Simulation summary

transition-state theory on HSE06-D3(BJ)//r2SCAN+rVV10 with a ωB97M-V cluster correction run on α-cristobalite SiO2(101) at a hydroxyl coverage of 4.9 nm⁻² (one OH per silanol Si), reaction O-Si(NMe2)3* + NH3 → O-Si(NH2)(NMe2)2* + HNMe2 (co-reactant's ligand exchange; following O-H* + Si(NMe2)4 → O-Si(NMe2)3* + HNMe2; the grafted Si is bonded to one O of the surface), 1.63 nm² cell (remark: r2SCAN+rVV10 missed its lab check on barriers; a higher saddle may lie on the way) finished: log10 k for the surface reaction of the adsorbed reactant (k in s⁻¹, 300 °C) = -3.4, log10 k for the surface reaction of the adsorbed reactant (k in s⁻¹, 400 °C) = -1.4
transition-state theory on HSE06-D3(BJ)//r2SCAN+rVV10 run on Ge(100)-(2×1) with one SH and one H on each dimer, all SH on the same side of the dimer row, etch step (*Ge)2(*GeH)Ge(SH) + H2O(g) + H2O(g) → (*Ge)2(*GeH)Ge(OH) + H2O(g) + H2S(g) (H2O replacing SH, with a second H2O as the proton's relay), at a site where one Ge atom starts bonded to S at 2.26, Ge at 2.45, Ge at 2.46, Ge at 2.50 Å, 1.28 nm² cell (remark: r2SCAN+rVV10 missed its lab check on barriers; the products lie above the transition state) finished: log10 k (k in s⁻¹) at 25 °C, starting from the adsorbed state = -9.0, log10 k (k in s⁻¹) at 250 °C, starting from the adsorbed state = -0.2, log10 k (k in s⁻¹) at 600 °C, starting from the adsorbed state = 4.4